hexagonal ScPtZn [P-62m]; PET-OMAD-S (machine-learned potential); c44: 45.98 GPa; Poisson's ratio (Hill): 0.379; isotropic aggregate VP: 4.077 km s⁻¹; polycrystalline transverse sound velocity: 1.798 km s⁻¹; Debye temperature derived from elastic moduli: 235.8 K
Zr2TaSi2 [P4/mbm]; PET-OMat-S (machine-learned potential); c44: 108.0 GPa; Poisson's ratio (Hill): 0.241
trigonal W3IrPtAl3 [P3]; PET-OMAD-S (machine-learned potential); c44: 111.5 GPa; highest phonon frequency at q = 0 for the cell used in the calculation: 495.2 cm⁻¹; Poisson's ratio (Hill): 0.332; isotropic aggregate VP: 4.880 km s⁻¹; polycrystalline transverse sound velocity: 2.448 km s⁻¹; Debye temperature derived from elastic moduli: 332.1 K
NbAu2Ag [R3m]; MACE-MPA-0 (machine-learned potential); c44: 37.70 GPa; Poisson's ratio (Hill): 0.413
Nb2Cr3Si [P63/mmc]; PET-OMat-S (machine-learned potential); c44: 96.93 GPa; Poisson's ratio (Hill): 0.295
NaMg2InSe4 [I-42m]; PET-MAD-S 1.6 (machine-learned potential); c44: 19.43 GPa; Poisson's ratio (Hill): 0.352; isotropic aggregate VP: 3.910 km s⁻¹; polycrystalline transverse sound velocity: 1.867 km s⁻¹; Debye temperature derived from elastic moduli: 205.2 K
tetragonal CoGaGe [P4/nmm]; DFT-LDA (remark: doubtful); c44: 79.07 GPa; Poisson's ratio (Hill): 0.259; isotropic aggregate VP: 5.370 km s⁻¹; polycrystalline transverse sound velocity: 3.064 km s⁻¹; Debye temperature derived from elastic moduli: 426.0 K
Fe2PtNi2 [P4mm]; MACE-MPA-0 (machine-learned potential); c44: 103.8 GPa; Poisson's ratio (Hill): 0.327
trigonal Fe7Co2 [P-3m1]; GGA-PBEsol; c44: 94.99 GPa; maximum spin magnetic moment on a single atom: 2.591 μ_B; Poisson's ratio (Hill): 0.284; isotropic aggregate VP: 6.456 km s⁻¹; polycrystalline transverse sound velocity: 3.547 km s⁻¹; Debye temperature derived from elastic moduli: 529.1 K
Mg2AgInS4 [I-42m]; PET-OMat-S (machine-learned potential); c44: 24.44 GPa; Poisson's ratio (Hill): 0.353
rhombohedral BaLaAsSe [R3m]; MACE-MPA-0 (machine-learned potential); c44: 36.88 GPa; Poisson's ratio (Hill): 0.247; isotropic aggregate VP: 4.067 km s⁻¹; polycrystalline transverse sound velocity: 2.357 km s⁻¹; Debye temperature derived from elastic moduli: 242.0 K
tetragonal Sc3AuAl2 [P4/mmm]; PET-OMat-S (machine-learned potential); c44: 70.32 GPa; Poisson's ratio (Hill): 0.326
Co2AgCu [P3m1]; EAM (force field); c44: 36.98 GPa; Poisson's ratio (Hill): 0.364
BaNi3 [R-3m]; SevenNet-l3i5 (machine-learned potential); c44: 11.07 GPa; Poisson's ratio (Hill): 0.356
tetragonal Ag2CuPS4 [I-4]; PET-OMAD-S+D3(BJ) (machine-learned potential); c44: 11.64 GPa; Poisson's ratio (Hill): 0.421; isotropic aggregate VP: 4.504 km s⁻¹; polycrystalline transverse sound velocity: 1.660 km s⁻¹; Debye temperature derived from elastic moduli: 211.9 K
Nb2WSi2 [P4/mbm]; MACE-MPA-0 (machine-learned potential); c44: 151.4 GPa; Poisson's ratio (Hill): 0.294; isotropic aggregate VP: 6.500 km s⁻¹; polycrystalline transverse sound velocity: 3.512 km s⁻¹; Debye temperature derived from elastic moduli: 471.5 K